Simulation summary

When HfMoN2 (Pmm2) is calculated with SevenNet-0 (machine-learned potential), the bulk modulus is 338 GPa.
We ran PET-OMat-S (machine-learned potential) on LiBeP (P4/nmm) (in the unit cell of LiBeAs) and found that its bulk modulus is 40 GPa.